We ran HSE06 hybrid DFT on F on S's site in Li3TlTiS4 in P-43m and found that its (+/0) charge transition level above the VBM is 2.53 eV and its (+/0) charge transition level below the CBM is 1.07 eV.